{"formula": "amorphous indium gallium oxide with an atomic In:Ga ratio of 2:1", "case": "Ga atom (neighbours O at 1.88, 1.94, 1.98 and 2.04 Å; H at 1.67 Å; nearest metal In at 3.17 Å; 1.67 Å from the defect) at an O vacancy holding one H (charge -1; as H on metal; the missing O was bonded to 3 In and 1 Ga; nearest metals In at 1.9 Å, Ga at 2.1 Å, In at 2.1 Å, In at 2.6 Å and In at 3.3 Å)", "xc": "LAK ΔSCF on r²SCAN geometries", "remark": "not checked against measurements; a learned potential made the glass; the structure isn't a minimum in HSE06; it may ionize in a larger cell; metals trap two of the electrons, and in HSE06 such forms are almost never as stable as charge +1; without the cell's charged background, about 0.2 eV higher per unit of positive charge", "gallium 2p core-level binding energy minus its mean value in the film without defects [eV]": -0.02}
{"formula": "Al2O3 (amorphous) on Ga2O3(-201) (β phase)", "case": "Ga atom (bonded to 4 O at 1.82 to 1.89 Å; 3.3 Å from the defect's centre; 0.5 Å into the amorphous Al2O3 from the interface) at an O vacancy with added 2 H (charge +4; 2.5 Å into the β-Ga2O3 from the interface) in a stack", "xc": "r²SCAN ΔSCF on HSE06 geometries", "remark": "atoms' shifts narrowly missed their lab check; one small model of the interface; the glass has partly ordered; includes a wider rearrangement of the stack; atoms move off their sites; the passivant doesn't stay bonded at the defect", "Ga 2p core-level shift relative to the same atom in the defect-free structure [eV]": 1.51}
{"formula": "amorphous In-Ga-Zn oxide (In:Ga:Zn = 1:2:1)", "case": "Ga atom (neighbours O at 1.91, 1.95, 2.00 and 2.06 Å; H at 1.67 Å; nearest metal Zn at 2.90 Å; 1.67 Å from the defect) at an O vacancy holding two H (charge +2; as one H on metal and a hydroxyl; the missing O was bonded to 1 In, 1 Ga and 1 Zn; nearest metals Zn at 1.9 Å, Ga at 2.1 Å, In at 2.9 Å, Ga at 3.3 Å and Ga at 3.3 Å)", "xc": "HSE06 ΔSCF on r²SCAN geometries", "remark": "not checked against measurements; a learned potential made the glass; without the cell's charged background, about 0.2 eV higher per unit of positive charge", "gallium 2p core-level binding energy minus its mean value in the film without defects [eV]": 0.14}
{"formula": "amorphous In-Ga-Zn oxide (In:Ga:Zn = 1:4:1)", "case": "Ga atom (neighbours O at 1.85, 1.95, 1.97 and 2.22 Å; H at 1.57 Å; nearest metal Ga at 3.10 Å; 1.57 Å from the defect) at interstitial H (charge -1; as H on metal; nearest metals Ga at 1.6 Å, Zn at 2.4 Å, Ga at 2.8 Å, Zn at 2.9 Å and Ga at 3.0 Å)", "xc": "r²SCAN ΔSCF", "remark": "not checked against measurements; a learned potential made the glass; usually not the lowest form at this charge; without the cell's charged background, about 0.2 eV higher per unit of positive charge", "gallium 2p core-level binding energy minus its mean value in the film without defects [eV]": -0.31}
{"formula": "amorphous indium gallium oxide with an atomic In:Ga ratio of 1:2", "case": "Ga atom (neighbours O at 1.88, 1.89, 1.93 and 2.16 Å; H at 1.61 Å; nearest metal In at 2.99 Å; 1.61 Å from the defect) at an O vacancy holding two H (charge 0; as two H on metals; the missing O was bonded to 3 Ga; nearest metals Ga at 1.9 Å, Ga at 2.3 Å, Ga at 2.7 Å, Ga at 3.0 Å and Ga at 3.3 Å)", "xc": "LAK ΔSCF on r²SCAN geometries", "remark": "not checked against measurements; a learned potential made the glass; includes a lasting rearrangement of the glass", "gallium 2p core-level binding energy minus its mean value in the film without defects [eV]": -0.32}
{"formula": "α-gallium nitride", "case": "Be in an interstitial position, charge +2, atom: Ga with 4 N at 1.87 to 2.03 Å and 1 Be at 2.26 Å, 2.3 Å from the defect", "xc": "r²SCAN ΔSCF", "remark": "such values missed their lab check, which had only other elements", "Ga 2p binding energy shift with respect to the pristine bulk [eV]": 1.28, "Ga 2p initial-state CLS vs. defect-free bulk [eV]": 1.35, "ΔEB(Ga 2p) due to final-state effects (vs. the pristine host) [eV]": -0.07}
{"formula": "amorphous In-Ga oxide (In:Ga = 1:5)", "case": "Ga atom (neighbours O at 1.87, 1.90, 2.00 and 2.12 Å; H at 1.57 Å; nearest metal Ga at 3.00 Å; 1.57 Å from the defect) at interstitial H (charge -1; as H on metal; nearest metals Ga at 1.6 Å, Ga at 2.3 Å, Ga at 2.4 Å, Ga at 2.8 Å and Ga at 3.0 Å)", "xc": "LAK ΔSCF on r²SCAN geometries", "remark": "not checked against measurements; a learned potential made the glass; usually not the lowest form at this charge; without the cell's charged background, about 0.2 eV higher per unit of positive charge", "gallium 2p core-level binding energy minus its mean value in the film without defects [eV]": -0.42}
{"formula": "amorphous gallium zinc oxide with an atomic Ga:Zn ratio of 5:1", "case": "Ga atom (with a share of the trapped electrons; neighbours O at 1.90, 1.93 and 2.04 Å; nearest metal Ga at 2.51 Å; 2.11 Å from the defect) at an O vacancy holding one H (charge -1; as H on metal; the missing O was bonded to 3 Ga; nearest metals Ga at 1.6 Å, Ga at 2.1 Å, Ga at 2.2 Å, Zn at 3.2 Å and Ga at 3.6 Å)", "xc": "LAK ΔSCF on r²SCAN geometries", "remark": "not checked against measurements; a learned potential made the glass; metals trap two of the electrons; without the cell's charged background, about 0.2 eV higher per unit of positive charge", "gallium 2p core-level binding energy minus its mean value in the film without defects [eV]": -0.22}
{"formula": "amorphous Ga2O3", "case": "metal with a share of the trapped electrons at an O vacancy holding one H (charge -1; with two electrons trapped on metals)", "xc": "r²SCAN ΔSCF", "remark": "not checked against measurements; a learned potential made the glass; without the cell's charged background, about 0.2 eV higher per unit of positive charge; some sites aren't minima in HSE06; some sites include a lasting rearrangement of the glass", "Ga 2p core-level shift (CLS) averaged over the 8 sites with 4 O as bonded neighbours and referenced to the mean Ga binding energy in the defect-free film [eV]": -0.62}
{"formula": "amorphous Ga-Zn oxide (Ga:Zn = 2:1)", "case": "Ga atom (with a share of the trapped electrons; neighbours O at 1.88, 1.88 and 1.89 Å; nearest metal Ga at 2.39 Å; 1.35 Å from the defect) at an O vacancy (charge 0; the missing O was bonded to 3 Ga; nearest metals Ga at 1.4 Å, Ga at 1.9 Å, Ga at 2.7 Å, Zn at 3.2 Å and Ga at 3.5 Å)", "xc": "r²SCAN ΔSCF", "remark": "not checked against measurements; a learned potential made the glass", "gallium 2p core-level binding energy minus its mean value in the film without defects [eV]": -0.69}
{"formula": "SiO2 on the polar faces of GaN", "case": "Ga atom (bonded to 3 N at 1.93 to 1.94 Å; 1.9 Å from the defect's centre; 3.4 Å into the GaN from the interface at the Ga face (0001) of GaN) at an N vacancy (charge +1; 3.9 Å into the GaN from the interface at the Ga face (0001) of GaN) in a stack", "xc": "PBEsol ΔSCF on HSE06 geometries", "remark": "atoms' shifts narrowly missed their lab check; one small model of the interface", "Ga 2p core-level shift relative to the same atom in the defect-free structure [eV]": 0.49, "Ga 2p binding-energy shift excluding final-state screening, vs. the same atom with no defect [eV]": 0.90, "final-state (screening) contribution to the Ga 2p binding energy shift relative to the same atom in the defect-free structure [eV]": -0.41}
{"formula": "a-In–Ga–Zn–O with cation ratio In:Ga:Zn = 2:3:1", "case": "Ga atom (neighbours O at 1.84, 1.87, 1.88 and 1.90 Å; nearest metal Ga at 2.96 Å), no defects, quench #4", "xc": "r²SCAN ΔSCF", "remark": "not checked against measurements; a learned potential made the glass", "gallium 2p core-level binding energy minus its mean value in the film without defects [eV]": 0.38}
{"formula": "amorphous indium gallium oxide with an atomic In:Ga ratio of 1:1", "case": "Ga atom (neighbours O at 1.89, 1.93, 1.97, 2.01 and 2.04 Å; nearest metal In at 3.01 Å), no defects, quench #7", "xc": "HSE06 ΔSCF on r²SCAN geometries", "remark": "not checked against measurements; a learned potential made the glass", "gallium 2p core-level binding energy minus its mean value in the film without defects [eV]": -0.04}
{"formula": "a-In–Ga–Zn–O with cation ratio In:Ga:Zn = 1:3:6", "case": "Ga atom (with a share of the trapped electrons; neighbours O at 1.92, 1.93 and 1.94 Å; nearest metal Zn at 2.41 Å; 3.89 Å from the defect) at an O vacancy holding one H (charge -1; as H on metal; the missing O was bonded to 1 Ga and 3 Zn; nearest metals Ga at 1.8 Å, Zn at 2.0 Å, Zn at 2.0 Å, Zn at 2.6 Å and In at 3.3 Å)", "xc": "HSE06 ΔSCF on r²SCAN geometries", "remark": "not checked against measurements; a learned potential made the glass; it may ionize in a larger cell; metals trap two of the electrons, and in HSE06 such forms are almost never as stable as charge +1; without the cell's charged background, about 0.2 eV higher per unit of positive charge", "gallium 2p core-level binding energy minus its mean value in the film without defects [eV]": -0.96}
{"formula": "amorphous InGaZnO4 (cooled at 3 K/ps)", "case": "Ga atom (with a share of the trapped electrons; neighbours O at 1.87, 1.90 and 1.91 Å; nearest metal Ga at 2.54 Å; 1.59 Å from the defect) at an O vacancy with one H 2.2 Å away (charge -1; as H on metal; the missing O was bonded to 2 Ga and 1 Zn; the metals nearest to the vacant site are Ga at 1.6 Å, Ga at 1.6 Å, Zn at 2.1 Å, Ga at 3.2 Å and Zn at 3.4 Å)", "xc": "HSE06 ΔSCF on r²SCAN geometries", "remark": "not checked against measurements; a learned potential made the glass; metals trap two of the electrons, and in HSE06 such forms are almost never as stable as charge +1; without the cell's charged background, about 0.2 eV higher per unit of positive charge", "gallium 2p core-level binding energy minus its mean value in the film without defects [eV]": -0.33}